Calculated properties

When the gas-phase dissociative ionization e⁻ + W(NtBu)2(NMe2)2 → W(NtBu)(NMe2)2 + NtBu⁺ (rearranged) + 2 e⁻ is calculated with PBE0-D3(BJ)//ωB97X-D3(BJ) (remark: not checked against measurements), the thermochemical onset at 0 K is 11.33 eV.
We ran HSE06 on the V_{Si}–P_{Si} complex in 4H-silicon carbide (P6_3mc) (4H polytype, charge -2, spin 1/2, on the hexagonal site of Si and the quasi-cubic site of Si, about C1 symmetry, nucleus: P with 4 C at 1.70 to 1.85 Å, part of the defect, 3.73 Å from the atom with the most spin) (remark: the isotropic part lacks core polarization) and found that its isotropic ³¹P hyperfine coupling constant is -4.07 MHz and its ³¹P dipolar HFC A_dip (A∥ = A_iso + 2A_dip) is 0.52 MHz.
When magnesium-doped HfO2 in the polar Pca2_1 phase, Mg on 3.12% of cation sites with compensating V_O on 1.56% of O sites ((001) layer under equibiaxial strain of -2%, one Hf31MgO63 special quasi-random cell, domain-wall-free switching with interchange of spacer and polar sublayers) is calculated with HSE06 on r2SCAN+rVV10 geometries (remark: not checked against measurements), the switching barrier E_b is 76.3 meV per formula unit.
We ran transition-state theory on r2SCAN+rVV10 on the reaction [C4H10O3P]H* + HfCl4 → [C4H10O3P]HfCl3* + HCl at a full inhibitor layer of butylphosphonic acid (bound by BuPO3H2 + OH* → PC4H10O3* + H2O; 3.3 per nm²) on a-HfO2 with an OH site density of 6.7 sites/nm² (1.19 nm² surface unit cell, gas-phase pressure of 10 Pa) (remark: not checked against measurements; an unconfirmed saddle; one patch of a glass that a learned potential made; the separated products may be too high; with estimated vibrations) and found that its log10 of the net rate per site in s⁻¹ at 150 °C, ignoring competing reactions is 4.2, its log10 of the net rate per site in s⁻¹ at 250 °C, ignoring competing reactions is 4.1 and its log10 of the net rate per site in s⁻¹ at 350 °C, ignoring competing reactions is 4.1.
When a surface Ru atom (bonded to 6 Al and 4 Ru, and to Cl of the adsorbate; level with the adsorbate-free surface's top heavy atom; one of 4 alike) beside intact adsorbed TiCl4 on bare RuAl(110) (coverage 1.00 per nm²) is calculated with RPBE ΔSCF on r2SCAN+rVV10 geometries (remark: its lab check passed, but had no case like this; partly dissociated, with a bond stretched by over 18%; its calibration, in a metal, may not carry over; at best metastable, as a reacted form is lower), the Ru 3d5/2 core-level binding energy relative to E_F (calibrated against one experimental peak) is 278.64 eV.
We ran RPBE//rev-vdW-DF2 on *SiH3N(CH3)2 → *N(CH3)2 + *SiH3 on the Si-terminated (10-12) facet of NbSi2 (remark: the saddle has no imaginary mode on a rigid slab; it probably has a faster way to split) and found that its E_TS − E_IS, with the adsorbed reactant as initial state is 0.35 eV and its apparent activation barrier, referenced to the gas-phase reactant is -0.21 eV.
We ran HSE06 (relaxed in HSE06) on one absorbed water molecule (undissociated or split into a hydroxyl pair) in amorphous InGaZnO4 prepared at a cooling rate of 270 K/ps (at a site beside a void where it rests at charge 0 as two hydroxyls, with O bonded to Ga at 1.85 Å, In at 2.09 Å, and O bonded to Zn at 1.96 Å, Zn at 2.01 Å, Zn at 2.15 Å) (remark: a learned potential made the glass; not checked against measurements, and a related check on crystals missed; one site in one model) and found that its total energy of the two-hydroxyl configuration minus that of the molecular configuration is -1.33 eV.
We ran optB88-vdW//rev-vdW-DF2 on the loss of one H atom from adsorbed CHOH to the Rh(111) surface, leaving HCO* and H* (remark: the same calculation in rev-vdW-DF2 missed its lab check) and found that its E_TS − E_IS, with the adsorbed reactant as initial state is 0.51 eV.
When antipolar orthorhombic (Pbca) HfO2 with Ba on 9.38% of the cation sites and compensating vacancies on 4.69% of the O sites (stress-free, one quasi-random Hf29Ba3O61 cell) is calculated with HSE06 on r2SCAN+rVV10 geometries (remark: not checked against measurements; a more distorted form of the stress-free polar phase is lower), the relative energy with respect to the ferroelectric Pca2_1 phase is -38.6 meV per formula unit.
When O on S's site in free-standing monolayer MoSSe (Janus 2H) is calculated with HSE06, the charge state with the lowest formation energy at midgap E_F is 0.00 e and the exclusively stable charge state is 0.00 e.
We ran PBE0-D3(BJ)//ωB97X-D3(BJ) on the gas-phase dissociative ionization e⁻ + SbCl2(NCO) → SbCl2 + NCO⁺ + 2 e⁻ (remark: not checked against measurements) and found that its thermochemical onset at 0 K is 15.04 eV.
We ran RPBE//rev-vdW-DF2 on the reaction Ru(cyclo[CCHCHCHCHCH])* → Ru* + cyclo[CCHCHCHCHCH]* on Ru(10-11) and found that its E_TS − E_IS, with the adsorbed reactant as initial state is 0.57 eV.
We ran HSE06 on an O vacancy near the interface of amorphous HfO2 on amorphous InGaZnO4 (2.7 Å into the amorphous InGaZnO4 from interface 1, at a site bonded to 1 Ga + 1 In + 1 Zn) (remark: one site in one model; one charge is only metastable; the glass itself may hold the carrier; a lower structure may be missing; this method missed its lab check) and found that its Fermi level above the amorphous HfO2 VBM at which charge states +2 and 0 have equal formation energy is 2.47 eV and its trap depth below the conduction band of amorphous HfO2, +2/0 transition is 3.08 eV.
We ran r2SCAN+rVV10 on Al adatom on free-standing N-doped monovacancy graphene, with the 3 atoms around the C vacancy replaced by N (adatom at its binding site) and found that its Bader charge on the Al atom is 1.74 e, its Hirshfeld spin population of Al, N↑ − N↓ is 0.75 μ_B, its net spin moment is 0.98 μ_B and its minimum Al–N distance is 1.84 Å.
We ran r2SCAN ΔSCF on r2SCAN+rVV10 geometries on a surface Mo atom (bonded to 10 Mo; level with the surface's top heavy atom; one of 16 alike) of uncovered (110) face of molybdenum and found that its Mo 3d5/2 core-level binding energy relative to E_F (calibrated against one experimental peak) is 227.71 eV, its Mo 3d5/2 chemical shift referenced to the substrate's own Mo 3d5/2 line is -0.19 eV, its Mo 3d5/2 BE shift from the substrate line (initial-state part only) is -0.05 eV and its relaxation contribution to the Mo 3d5/2 chemical shift with respect to the substrate peak is -0.14 eV.
When the gas-phase dissociative ionization e⁻ + Ru(allyl)2(cod) → Ru(allyl)2 + cod⁺ + 2 e⁻ (cod: 1,5-cyclooctadiene) is calculated with PBE0-D3(BJ)//ωB97X-D3(BJ) (remark: not checked against measurements; a ground state's spin is unsure), the thermochemical onset at 0 K is 10.69 eV.
We ran DD-r2SCAN on the Ca_{Ga} defect in hexagonal gallium(III) nitride (net magnetization 1 μB (q = 0), 0 μB (q = -1)) (remark: such barriers missed their lab check, and real ones can be far lower) and found that its classical barrier to electron trapping by the defect in charge state 0, from configuration-coordinate curves is 1.83 eV.
We ran ωB97X-D3(BJ) on gaseous Zn(SH)⁺ (singlet, cation of: (sulfanyl)zinc) and found that its Zn–S separation is 2.138 Å.
We ran r2SCAN+rVV10//rev-vdW-DF2 on MoOCl4* + SiI3* -> MoOCl3* + SiClI3* on Si-terminated tetragonal MoSi2 (112) (remark: this method puts whole depositions too far uphill; the surface itself rearranges; an adsorbate has partly split) and found that its energy of reaction with all species adsorbed separately is -0.91 eV.
We ran r2SCAN on the Nb_{Si} defect in titanium disilicide (Fddd) and found that its Bader charge on Nb is 0.43 e, its μ(Nb) is 0.0 μ_B, its V_rel is 8.5 Å³, its minimum Nb-Ti distance is 2.60 Å and its minimum Nb-Si distance is 2.65 Å.
When the Ar_{i} defect in alpha-aluminum oxide (R-3c) is calculated with r2SCAN (remark: the guest may have taken a host atom's site), the nearest-neighbour Ar–Al distance, charge state +2 is 2.19 Å.
When the reaction CH2CH(CH2)O* → CH2CHCH2* + O* on Ir(211) is calculated with rev-vdW-DF2, the C-O bond length in the transition state (breaking bond) is 2.03 Å, the ν_imag of the transition state (magnitude, slab frozen) is 383 cm⁻¹, the Bader charge on the adsorbate in the transition state (net) is -0.68 e and the ΔE_ZPE‡ for the forward reaction is -0.06 eV.
We ran PBEsol ΔSCF on r2SCAN+rVV10 geometries on a C atom (in C4H8O; bonded to H, O and C, and to O of the surface) of reacted butanal (inserted into a surface Si-O bond) on amorphous SiO2 after drying, with 1.4 free OH/nm² and exposed, strained Si centers (adsorbate coverage of 0.69 per nm²) (remark: not checked against measurements; one small patch, and a learned potential made the glass; the surface is metastable, as it has a lower form; other products may be lower) and found that its core-level C 1s binding-energy shift (relative to C bonded to H, O and C in gaseous butanal) is 0.24 eV.
When HfCl4 adsorbed on a full inhibitor layer of bis(dimethylamino)dimethylsilane (bound by SiMe2(NMe2)2 → SiC4H12N* + C2H6N*; 1.3 per nm²), less one molecule per cell, on clean (110) facet of W (1.48 nm² supercell) is calculated with r2SCAN+rVV10, the closest Cl···W contact, Cl of the molecule to W of the surface is 2.53 Å, the closest Hf···W contact, Hf of the molecule to W of the surface is 2.80 Å, the vertical distance of the precursor's Hf above the undisturbed layer's highest heavy atom is -1.2 Å and the Bader net charge of the adsorbate is -0.76 e.
When the Ge + Rb system (two neutral atoms in free space) (unrestricted formalism, lowest electronic state obtained) is calculated with scalar-relativistic ωB97M-V (remark: unlike r2SCAN's), the number of spin-up minus spin-down electrons with the atoms 0.5 Å apart is 1 and the number of spin-up minus spin-down electrons with the atoms 2.2 Å apart is 1.
We ran rev-vdW-DF2 on r2SCAN+rVV10 geometries on the reaction Si-N + HF → Si-F + H-N of one molecule with one Si-N bond in amorphous Si3N4 (at one 1.66 Å bond picked for a low transition state, with the attacked Si bonded to 4 N, and the leaving N to 3 Si at angles of 113° and 121° to the bond) (remark: not checked against measurements; a learned potential made the glass) and found that its energy of the pre-reaction complex relative to the gas-phase molecule and the bare glass is -0.51 eV.
We ran DD-PBE0 on r2SCAN+rVV10 geometries on a (001)-oriented TiO2/SiO2 superlattice in the rutile structure (3 and 1 cation planes in turn, stress-free, space group Amm2) (remark: not checked against measurements) and found that its theoretical electronic band gap is 3.07 eV.
When gaseous Si(nPr)Cl (name: chloro(propyl)silicon) is calculated with ωB97X-D3(BJ), the Hirshfeld charge of the silicon atom is 0.24 e, the Hirshfeld charge on the propyl ligand is -0.10 e and the Hirshfeld charge of the chlorine atom is -0.14 e.
We ran r2SCAN-D4/SMD//B3LYP-D4 with no outer waters on the formation of [Ta(C5HF6O2)(OH)4] from [TaO(OH)3(H2O)2] and C5H2F6O2 in aqueous solution with release of 2 H2O (ligand, in any protonation state: hexafluoroacetylacetonate) (remark: not checked against measurements, and ωB97M-V/SMD's mean absolute error on binding constants is 8.1 log units) and found that its decimal logarithm of the equilibrium constant K at 25 °C is 9.6.
When the gas-phase ion-pair dissociation e⁻ + PbO2 → PbO⁺ + O⁻ + e⁻ is calculated with CCSD(T)//ωB97X-D3(BJ) (remark: not checked against measurements; some of this molecule's thresholds have a large triples correction), the thermochemical onset at 0 K is 9.63 eV.
When the gas-phase dissociative ionization e⁻ + nBuSH → nBu + SH⁺ + 2 e⁻ (parent molecule: 1-butanethiol) is calculated with ωB97M-V//ωB97X-D3(BJ) (remark: not checked against measurements), the thermochemical onset at 0 K is 13.54 eV.
When scission of surface-bound Al(CH2CHCH2)(C2H5) into surface-bound Al(CH2CHCH2) and C2H5 on the Al/Ni termination of NiAl(110) is calculated with harmonic transition-state theory on r2SCAN+rVV10//rev-vdW-DF2 (remark: the same calculation in rev-vdW-DF2 missed its lab check on barriers), the log₁₀ of the forward rate constant k_f (s⁻¹) at 200 °C is 3.5, the log₁₀ of the forward rate constant k_f (s⁻¹) at 300 °C is 5.2, the log₁₀ of the forward rate constant k_f (s⁻¹) at 400 °C is 6.3 and the base-10 logarithm of the per-site reverse rate constant in s⁻¹ at 300 °C and unit coverages is 9.3.